First-principles data

When MnFeNi2P2 (Pmn2_1) is calculated with PET-OMat-S (machine-learned potential), the heat of formation is -0.53 eV/atom.
When ordered SnSe1.2Te0.8 (P3m1) is calculated with DFT (PBE) (remark: doubtful: it includes the strain energy of another functional's geometry), the heat of formation is -0.20 eV/atom.
We ran DFT-LDA on Ta2MoCd (Fm-3m) and found that its heat of formation is 0.27 eV/atom.
We ran DFT (PBE) on K2Pb2Se5 (C2/c) (remark: doubtful: it includes the strain energy of another functional's geometry) and found that its heat of formation is -0.59 eV/atom.
When TiVGe2 (Pmm2) is calculated with SevenNet-0 (machine-learned potential) (remark: doubtful: it relaxed to a cell whose proportions differ from the given one's by over 8%), the heat of formation is -0.41 eV/atom.
We ran rVV10 on Sn4SSeTe2 (Pm) and found that its heat of formation is -0.39 eV/atom.
When SnCd2F6 (Cmmm) is calculated with DFT (PBEsol) (remark: doubtful: it includes the strain energy of another functional's geometry), the heat of formation is -2.15 eV/atom.
When MnRu2CoGe2 (P3m1) is calculated with vdW-DF-cx (remark: doubtful: it includes the strain energy of another functional's geometry), the heat of formation is -0.22 eV/atom.
When PbSi4C3Ge2 (I-4m2) is calculated with MACE-MPA-0 (machine-learned potential) (remark: doubtful: it relaxed to a cell whose proportions differ from the given one's by over 8%), the heat of formation is 0.42 eV/atom.
We ran DFT-LDA on GeSi2N4 (Cc) (remark: doubtful: it includes the strain energy of another functional's geometry) and found that its heat of formation is -0.97 eV/atom.
We ran SevenNet-0 (machine-learned potential) on KSnO3 (P4mm) and found that its heat of formation is -1.29 eV/atom.
We ran BLYP on YSc2N3 (I4/mmm) and found that its heat of formation is -1.83 eV/atom.
We ran DFT (PBEsol) on AgCu2Al (P3m1) and found that its heat of formation is -0.08 eV/atom.
We ran DFT (PBE) on Ti3PtSi4 (Pm) and found that its heat of formation is -0.59 eV/atom.
When GaSc2Al3N6 (Amm2) is calculated with PET-OMAD-S+D3(BJ) (machine-learned potential), the heat of formation is -1.44 eV/atom.
We ran MACE-MPA-0 (machine-learned potential) on TaCo2Al (P4/mmm) and found that its heat of formation is -0.40 eV/atom.